First-principles data

Si(110), with one H on each top Si atom, then modified (added HCl: 2.4 per nm²), recoil ejection of Cl from the surface, kick along the outward normal to the Cl atom, which has 1 Cl-Si bond to the surface and lies 1.01 Å below the highest atom, 1.25 nm² cell at 0 K, one trajectory after a recoil of 9.322 eV | r2SCAN molecular dynamics | m(Cl) within the atomic spheres at t = 7.6 fs 0.00 μB | m(Cl) within the atomic spheres at t = 15.4 fs 0.00 μB | m(Cl) within the atomic spheres at t = 22.2 fs 0.00 μB | m(Cl) within the atomic spheres at t = 30.88 fs 0.00 μB | m(Cl) within the atomic spheres at t = 40.28 fs 0.00 μB | m(Cl) within the atomic spheres at t = 50.56 fs 0.00 μB
Ir(CH2CHCH2)(CO)3 + N2H4 → Ir(CH2CHCH2)(NH2)2(CO)3 (gas phase, oxidative addition) | r2SCAN-D4//ωB97X-D3(BJ) (remark: the same calculation in ωB97M-V missed its lab check on activation energies) | 298 K activation enthalpy for the singlet channel measured from the separated-reactant asymptote 221.1 kJ mol⁻¹
a Ga vacancy near the interface of Al2O3 on In0.5Ga0.5As(110), 1.0 Å into the In0.5Ga0.5As from interface 1, the upper (110) face of In0.5Ga0.5As against Al2O3, at a site bonded to 3 As + 1 O, Fermi level at the VBM of In0.5Ga0.5As, against α-Ga | r2SCAN (remark: one site in one model; the defect moves or rebonds away from this site; not converged with the cell's size; not checked against measurements) | ΔE_f, charge state +3 2.86 eV
Ni2Al3 (P-3m1), Ni-site Nb | PBEsol on r2SCAN geometries (remark: not checked against measurements; may not be converged with the cell's size) | Nb impurity formation energy, referenced to bulk Nb and bulk Ni 3.84 eV
CHC adlayer on Al-terminated D0₂₃ ZrAl3(110), cell cross-section 1.47 nm^2 | rev-vdW-DF2 (remark: not checked against measurements) | average formation energy per adsorbate at a coverage of 0.7 nm⁻², relative to gas-phase CH4 and H2 3.06 eV | average formation energy per adsorbate at a coverage of 2.7 nm⁻², relative to gas-phase CH4 and H2 2.94 eV | average formation energy per adsorbate at a coverage of 4.1 nm⁻², relative to gas-phase CH4 and H2 2.95 eV
Ag_n (n = 5) on O-precovered W(110) (½ ML O in threefold hollows, 2×1 periodicity), lowest in energy among the heaped or upright isomers | r2SCAN+rVV10 | shortest Ag-Ag distance in the cluster 2.67 Å | shortest distance to a surface W atom 2.81 Å | sum of the Bader charges of the cluster atoms -0.16 e | Hirshfeld net spin population N↑ − N↓ of the cluster 0.0 μB | adhesion energy relative to the free cluster frozen in its supported geometry (positive = bound) 5.68 eV
Hf-segregated Mo(001)/TiN(001) coincidence interface, 1 solute per 0.79 nm², 8:9 surface unit cell match, twist angle 45°, TiN strain -0.7% and -0.7% | RPBE (remark: the same calculation in r2SCAN missed its lab check; an idealized interface, with no sites tried inside the TiN) | solute-induced change in the work of separation per solute atom in the Rice-Wang model, solute on the TiN side after fracture (negative = embrittling) 4.43 eV
atomic Ni adsorbed on Al/Ni-terminated NiAl(110) precovered with 4.3 Al(CH3) per nm², cell cross-section 0.94 nm^2 | rev-vdW-DF2 (remark: this method missed its lab check on clean surfaces) | formation energy with solid elemental Ni as reference -0.52 eV | E_ads − E_ads(clean surface), positive if weaker -1.48 eV
rutile TiO2 (P42/mnm), Ti-site Tc, N↑ − N↓ equivalent to 3 μB at q = -2 and 4 μB at q = -3 | DD-r2SCAN (remark: depends on the cell's size; such barriers missed their lab check, and real ones can be far lower) | height of the crossing point above the initial-state minimum in the configuration coordinate diagram, electron capture at q = -2 0.00 eV
amorphous In-Ga-Zn oxide (In:Ga:Zn = 3:1:1), O atom (bonded to 3 In and 1 Zn; to 3 In without the defect; 3.90 Å from the defect) at interstitial H (charge +1; as a hydroxyl; nearest metals Zn at 2.3 Å, Zn at 2.5 Å, In at 2.6 Å, In at 2.8 Å and In at 2.8 Å) | HSE06 on r2SCAN geometries (remark: such values missed their lab check; a learned potential made the glass; includes a lasting rearrangement of the glass) | nuclear quadrupole coupling constant C_Q of ¹⁷O 2.28 MHz
amorphous SiO2 with 4.1 OH per nm², band of the bend of OH bonded to Si (mixed with the motion of the slab's own bonds; the 3rd highest in wavenumber of 3 such; one mode per cell) at the reacting site before the step O-H* + O-MoOCl3* → (O)2MoOCl2* + HCl (earlier: MoOCl4 binds at O-H and loses Cl as HCl), 1.5 nm² cell | PBEsol (remark: not checked against measurements; one small patch, and a learned potential made the glass; rough, from few k-points) | in-plane IR intensity per cell (x + y) 100 km/mol
layer of atomic N on the Si-terminated tetragonal WSi2(112) surface, N at a coverage of 4.8 × 10¹⁸ atoms m⁻² | rev-vdW-DF2 (remark: this method missed its lab check on pure metals) | average N adsorption energy referenced to gaseous NH3 less 3/2 H2, negative if exothermic -0.07 eV
single Re atom on freestanding 1H-NbS2 monolayer with one S vacancy in the top S layer, adatom arriving from the upper side, at its relaxed position | rev-vdW-DF2 (remark: the same calculation in r2SCAN+rVV10 missed its lab check) | out-of-plane position relative to the sheet centre plane 1.72 Å
Al(C2H4)(C2H5)2 + OH abstraction channel of the gas-phase O + Al(C2H5)3 reaction | CCSD(T)//ωB97X-D3(BJ) | enthalpy of reaction at 298 K -62.8 kJ mol⁻¹
amorphous In-Ga-Zn oxide (In:Ga:Zn = 2:1:2), O atom (neighbours Ga at 1.84 Å (which has 4 O), Zn at 2.01 Å (4 O), Zn at 2.07 Å (4 O), In at 2.21 Å (6 O)), defect-free, quenched sample 6, 1 eV broadening, energy scale calibrated to ZnO's measured peak | r2SCAN with half a core hole (remark: not checked against measurements; a learned potential made the glass) | O K-edge absorption cross section at the 1st of 2 peaks 1.27 Mb | maximum cross-section σ_max of O K-edge absorption peak 2 of 2 1.33 Mb
WC (P-6m2), free-standing 1.28 nm thick (0001) film, 9 atomic layers, both faces W-terminated, with 6.8 Cl atoms/nm² adsorbed in an ordered layer on the top face, 300 K, current along [1-100] | RPBE on rescaled r2SCAN geometries (remark: not checked against measurements; the adsorbed atoms are so close that they probably repel and overlap) | conductance per unit width in the ballistic limit (Fermi energy shifted by -0.2 eV) 5.45 G₀/nm | conductance per unit width in the ballistic limit (Fermi energy shifted by -0.1 eV) 5.58 G₀/nm | conductance per unit width in the ballistic limit (Fermi energy shifted by +0.1 eV) 6.27 G₀/nm | conductance per unit width in the ballistic limit (Fermi energy shifted by +0.2 eV) 6.63 G₀/nm
AlAs (F-43m), in compression along [111], other stresses relaxed | r2SCAN (remark: past the first instability in r2SCAN) | lateral strain in the [1-10] direction at 20% axial compression 5.2 % | lateral strain in the [1-10] direction at 22% axial compression 5.8 % | lateral strain in the [1-10] direction at 23.1% axial compression 6.2 % | lateral strain in the [1-10] direction at 24% axial compression 6.5 % | lateral strain in the [1-10] direction at 25% axial compression 7.0 % | lateral strain in the [1-10] direction at 26% axial compression 7.4 %
extra Au atom in fluorosilicate glass (SiOF) with 7% F, charge state q = +2, electron chemical potential at midgap, average over the cells' most stable sites | r2SCAN+rVV10 on r2SCAN geometries (remark: not checked against measurements; the glass is a bond-switching model) | E_sol (ref. bulk Au) 7.17 eV | E_sol (ref. free Au atom) 3.35 eV
monoclinic HfO2, O vacancy adjacent to Hf-site Ba, charge +1, spin 1/2, on the O site with 3 Hf at a mean 2.08 Å, about C1 symmetry, nucleus: Hf with 7 O at 2.01 to 2.27 Å, 4.07 Å from the atom with the most spin | r2SCAN on HSE06 geometries (remark: this charge is never the stable one) | atomic spin population (Voronoi partitioning) 0.001 electrons
GaP, Ga vacancy adjacent to Ga-site Si, lowest formation energy configuration for each q | DD-r2SCAN (remark: not checked against measurements) | lowest principal value of the force dipole tensor at defect charge q = -2, Fermi level at the top of the valence band (positive when it dilates the crystal) -9.8 eV | middle principal elastic dipole moment at charge -2, Fermi level at VBM (sign convention: positive expands the crystal) -9.2 eV | largest principal elastic dipole component, q = -2, Fermi level referenced to and set at the VBM (positive sign for lattice dilation) -8.0 eV
free-standing (011) slab of polar orthorhombic (Pca21) Hf0.5Zr0.5O2 with 8 cation layers, 1 × (H⁺ attached to the negative side, F⁻ to the positive side) per 37 Å² cell, Hf and Zr occupying alternate planes, polar along c | one-shot HSE06 on r2SCAN+rVV10 orbitals and geometries (remark: not checked against measurements; the bare film is only metastable) | adsorption energy ΔE_ads of HF on the bare slab, normalized per pair of surface charges added (negative if stabilizing) -3.187 eV
zinc-blende InP (F-43m), interstitial N, neutral, 1 unpaired electron | r2SCAN (remark: rough, as an atom is too loosely held to be harmonic) | N–P stretching force constant for the nearest P atom 30.2 eV/Å² | N–In stretching force constant for the 2 nearest In neighbors 7.5 eV/Å²
Ti2AlN (P63/mmc), B bound to the N vacancy, B in 6-fold Ti coordination | r2SCAN+rVV10 on rescaled r2SCAN geometries (remark: not checked against measurements) | interstitial B–vacancy binding energy without zero-point correction (positive = attractive) 2.81 eV | B–vacancy binding energy (relative to interstitial B, positive for attraction, with r2SCAN ZPE correction) 2.77 eV
CH2NH2* → CHNH2* + H* step on a θ-CuAl2(101) slab with mixed Al/Cu termination | rev-vdW-DF2 (remark: this method missed its lab check) | forward activation barrier from the adsorbed reactant 1.30 eV